* Bi₃AlSb₂O₁₁ [Pc, No. 7]: r2SCAN shifted to the HSE06 gap static index of refraction (electronic only) 2.19, optical dielectric constant 4.79, 589 nm refractive index 2.25, static electronic birefringence 0.008, birefringence at a wavelength of 589 nm 0.010, V-number 28
* Rb2HAsO4·6H2O [Cc]: r2SCAN shifted to the HSE06 gap static index of refraction (electronic only) 1.48, optical dielectric constant 2.20, 589 nm refractive index 1.49, static electronic birefringence 0.014, birefringence at a wavelength of 589 nm 0.014, V-number 69
* CrO₂Cl₂ [P2₁, No. 4]: r2SCAN+rVV10 shifted to the HSE06 gap static index of refraction (electronic only) 2.05, optical dielectric constant 4.21, 589 nm refractive index 2.17, static electronic birefringence 0.022, birefringence at a wavelength of 589 nm 0.069, V-number 11
* TlSbO₃ [P6₃22, No. 182]: r2SCAN+rVV10 shifted to the HSE06 gap static index of refraction (electronic only) 2.07, optical dielectric constant 4.30, 589 nm refractive index 2.16, static electronic birefringence 0.040, birefringence at a wavelength of 589 nm 0.047, V-number 16
* cesium zinc uranium telluride CsZnUTe₃ [Cmcm, No. 63]: r2SCAN+rVV10 shifted to the HSE06 gap static index of refraction (electronic only) 2.56, optical dielectric constant 6.54, 589 nm refractive index 2.67, static electronic birefringence 0.373, birefringence at a wavelength of 589 nm 1.095, photon energy at which the direct absorption coefficient reaches 1 μm⁻¹ 1.29 eV
* Ga₃AsTe₃ [Pmn2₁, No. 31]: r2SCAN+rVV10 shifted to the HSE06 gap static index of refraction (electronic only) 3.19, optical dielectric constant 10.2, 589 nm refractive index 3.75, static electronic birefringence 0.071, birefringence at a wavelength of 589 nm 0.351, photon energy at which the direct absorption coefficient reaches 1 μm⁻¹ 1.25 eV
* KNaHgSe2 [P2/c]: r2SCAN+rVV10 shifted to the HSE06 gap static index of refraction (electronic only) 2.14, optical dielectric constant 4.57, 589 nm refractive index 2.28, static electronic birefringence 0.321, birefringence at a wavelength of 589 nm 0.388, V-number 10
* cesium terbium magnesium telluride CsTbMgTe₃ [Cmcm, No. 63]: r2SCAN+rVV10 shifted to the HSE06 gap static index of refraction (electronic only) 2.42, optical dielectric constant 5.85, 589 nm refractive index 2.66, static electronic birefringence 0.130, birefringence at a wavelength of 589 nm 0.263, photon energy at which the direct absorption coefficient reaches 1 μm⁻¹ 2.47 eV
* C₁₂H₁₆ClN₅O₂S [P1̄, No. 2]: r2SCAN+rVV10 shifted to the HSE06 gap static index of refraction (electronic only) 1.79, optical dielectric constant 3.20, 589 nm refractive index 1.86, static electronic birefringence 0.427, birefringence at a wavelength of 589 nm 0.542, V-number 13
* C₁₀H₁₄N₃O₈P [P1̄, No. 2]: r2SCAN+rVV10 shifted to the HSE06 gap static index of refraction (electronic only) 1.84, optical dielectric constant 3.38, 589 nm refractive index 1.96, static electronic birefringence 0.480, birefringence at a wavelength of 589 nm 0.626, V-number 6.7
* NbSe2Br2 [P-1]: r2SCAN+rVV10 shifted to the HSE06 gap static index of refraction (electronic only) 2.60, optical dielectric constant 6.78, 589 nm refractive index 2.87, static electronic birefringence 0.212, birefringence at a wavelength of 589 nm 0.344, photon energy at which the direct absorption coefficient reaches 1 μm⁻¹ 2.02 eV
* BaCu₂P₂Se₆ [P1̄, No. 2]: r2SCAN+rVV10 shifted to the HSE06 gap static index of refraction (electronic only) 2.68, optical dielectric constant 7.17, 589 nm refractive index 3.05, static electronic birefringence 0.480, birefringence at a wavelength of 589 nm 0.702, photon energy at which the direct absorption coefficient reaches 1 μm⁻¹ 2.25 eV
* cesium rubidium europium chloride Cs₂RbEuCl₆ [R3̄m, No. 166]: r2SCAN+rVV10 shifted to the HSE06 gap static index of refraction (electronic only) 1.57, optical dielectric constant 2.46, 589 nm refractive index 1.60, static electronic birefringence 0.006, birefringence at a wavelength of 589 nm 0.011, photon energy at which the direct absorption coefficient reaches 1 μm⁻¹ 2.77 eV
* sodium manganese bromide NaMn₅Br₁₂ [C2/m, No. 12]: r2SCAN+U+rVV10 shifted to the HSE06 gap static index of refraction (electronic only) 2.56, optical dielectric constant 6.55, 589 nm refractive index 1.86, static electronic birefringence 1.078, birefringence at a wavelength of 589 nm 0.237, photon energy at which the direct absorption coefficient reaches 1 μm⁻¹ 0.57 eV
* thallium cerium dysprosium sulfide Tl₃CeDy₂S₆ [C2/m, No. 12]: r2SCAN+rVV10 shifted to the HSE06 gap static index of refraction (electronic only) 2.40, optical dielectric constant 5.77, 589 nm refractive index 2.51, static electronic birefringence 0.044, birefringence at a wavelength of 589 nm 0.051, photon energy at which the direct absorption coefficient reaches 1 μm⁻¹ 2.84 eV
* rubidium mercury plutonium selenide RbHgPuSe₃ [Cmcm, No. 63]: r2SCAN+rVV10 shifted to the HSE06 gap static index of refraction (electronic only) 2.46, optical dielectric constant 6.04, 589 nm refractive index 2.85, static electronic birefringence 0.230, birefringence at a wavelength of 589 nm 0.538, photon energy at which the direct absorption coefficient reaches 1 μm⁻¹ 1.87 eV
* CuAuSe2S2 [P21/m]: r2SCAN shifted to the HSE06 gap static index of refraction (electronic only) 3.49, optical dielectric constant 12.2, 589 nm refractive index 4.48, static electronic birefringence 0.466, birefringence at a wavelength of 589 nm 1.463, photon energy at which the direct absorption coefficient reaches 1 μm⁻¹ 1.47 eV
* Pb(AsF6)2 [P-4m2]: r2SCAN shifted to the HSE06 gap + spin-orbit coupling static index of refraction (electronic only) 1.48, optical dielectric constant 2.20, 589 nm refractive index 1.49, static electronic birefringence 0.002, birefringence at a wavelength of 589 nm 0.002, V-number 61
* C38H8F20Mo2N2O8 [P-1]: r2SCAN+rVV10 shifted to the HSE06 gap static index of refraction (electronic only) 1.92, optical dielectric constant 3.70, 589 nm refractive index 2.32, static electronic birefringence 0.369, birefringence at a wavelength of 589 nm 0.989, photon energy at which the direct absorption coefficient reaches 1 μm⁻¹ 1.96 eV
* C₁₁H₁₄BrKN₄O₂Pt [C2/m, No. 12]: r2SCAN+rVV10 shifted to the HSE06 gap static index of refraction (electronic only) 1.77, optical dielectric constant 3.14, 589 nm refractive index 1.82, static electronic birefringence 0.228, birefringence at a wavelength of 589 nm 0.256, V-number 24
* CaPu(BO3)2 [R-3]: r2SCAN shifted to the HSE06 gap static index of refraction (electronic only) 1.82, optical dielectric constant 3.30, 589 nm refractive index 1.85, static electronic birefringence 0.068, birefringence at a wavelength of 589 nm 0.078, V-number 31
* CsTlSiTe₂S [C2/m, No. 12]: r2SCAN+rVV10 shifted to the HSE06 gap static index of refraction (electronic only) 2.47, optical dielectric constant 6.08, 589 nm refractive index 2.73, static electronic birefringence 0.162, birefringence at a wavelength of 589 nm 0.151, photon energy at which the direct absorption coefficient reaches 1 μm⁻¹ 2.56 eV
* rubidium magnesium manganese bromide Rb₂MgMnBr₆ [R3̄m, No. 166]: r2SCAN+U+rVV10 shifted to the HSE06 gap static index of refraction (electronic only) 1.80, optical dielectric constant 3.25, 589 nm refractive index 1.84, static electronic birefringence 0.006, birefringence at a wavelength of 589 nm 0.006, V-number 32
* potassium copper plutonium telluride KCuPu₂Te₄ [Cmcm, No. 63]: r2SCAN+rVV10 shifted to the HSE06 gap static index of refraction (electronic only) 2.89, optical dielectric constant 8.37, 589 nm refractive index 2.96, static electronic birefringence 0.206, birefringence at a wavelength of 589 nm 0.160, photon energy at which the direct absorption coefficient reaches 1 μm⁻¹ 1.46 eV